First-principles data

trigonal RbLiSO (space group #156)
functional: DFT (PBE)
theoretical band gap Eg: 0.88 eV

HfWO5 (space group Pmn21), at 5 GPa
functional: RPBE
theoretical band gap Eg: 0.80 eV